First-principles data

An unsupported 3.01-nm-thick nanosheet with (111) faces, made of RhAl in Pm-3m (conduction along [10-1] at 300 K, decomposed by atomic-sphere projection, 35 layers of atoms, each face ending in aluminum) was studied in r2SCAN, where its share of the ballistic conductance carried by surface states (over 75% of their weight within 5 Å of the surface) equals 2 %.

An unsupported 3-nm-thick nanosheet with (111) faces, made of Mo in Im-3m (33 monolayers, 300 K, transport along [10-1], projected onto atomic spheres) was studied in r2SCAN, where its share of the ballistic conductance carried by surface states (over 75% of their weight within 5 Å of the surface) equals 4 %.

Within r2SCAN, a free-standing 2.96 nm thick (100) film of TiN in Fm-3m (14 atomic layers, 300 K, current along [011], by projection on atomic spheres) is found to have a share of the ballistic conductance carried by surface states (over 75% of their weight within 5 Å of the surface) of 1 %.

Within r2SCAN, an unsupported 3.03-nm-thick nanosheet with (111) faces, made of IrAl in Pm-3m (conduction along [10-1] at 300 K, decomposed by atomic-sphere projection, 35 layers of atoms, each face ending in aluminum) is found to have a share of the ballistic conductance carried by surface states (over 75% of their weight within 5 Å of the surface) of 5 %.

Within r2SCAN, an unsupported 3.06-nm-thick nanosheet with (111) faces, made of NiAl in Pm-3m (conduction along [10-1] at 300 K, decomposed by atomic-sphere projection, 37 layers of atoms, each face ending in aluminum) is found to have a share of the ballistic conductance carried by surface states (over 75% of their weight within 5 Å of the surface) of 0.0 %.